Calculated properties

intermetallic FeIn$_{4}$ (space group Im$\bar{3}$m, cubic) was studied in DFT-r2SCAN, where its volume equals 23.6 Å³/atom.